We ran r²SCAN on Ca₃LaRh₈ (space group R3m, #160) and found that its bulk modulus is 138 GPa.

When SrBi3 (space group Pm-3m) is calculated with r2SCAN+rVV10, the bulk modulus is 48 GPa.

We ran r²SCAN on CsCuRhF₆ (space group Imma, #74) and found that its bulk modulus is 57 GPa.

We ran r2SCAN+rVV10 on Ta₂NbSe₂S₄ (space group Cm, #8) and found that its bulk modulus is 49 GPa.

When Ba₂GaTiTe₅ (space group Cmc2₁, #36) is calculated with r2SCAN+rVV10, the bulk modulus is 34 GPa.

When Ca3La2Mg4 (space group P-3m1) is calculated with r²SCAN, the bulk modulus is 28 GPa.

When Nb₂Cr₂C₃ (space group C2/m, #12) is calculated with r²SCAN, the bulk modulus is 229 GPa.

When K₃SiSe₃ (space group C2/m, #12) is calculated with r2SCAN+rVV10, the bulk modulus is 23 GPa.

When Co2MnAl (space group Fm-3m) is calculated with r²SCAN, the bulk modulus is 198 GPa.

When Ti₂VO₅ (space group Cmcm, #63) is calculated with r2SCAN+U, the bulk modulus is 191 GPa.

We ran r2SCAN+rVV10 on Bi₃Se₂S₂ (space group C2/m, #12) and found that its bulk modulus is 38 GPa.

When KCeAgS₃ (space group Cmcm, #63) is calculated with r2SCAN+rVV10, the bulk modulus is 35 GPa.

When In2MoO4(TeO3)2 (space group P21/c) is calculated with r2SCAN+rVV10, the bulk modulus is 60 GPa.

When Pd₅Pt₅Zn₂ (space group C2/m, #12) is calculated with r²SCAN, the bulk modulus is 210 GPa.

We ran r²SCAN on Hf₃Pd₂CuAl₃ (space group P6̄2m, #189) and found that its bulk modulus is 149 GPa.

We ran r²SCAN on YIr2GaSi (space group P4/nmm) and found that its bulk modulus is 178 GPa.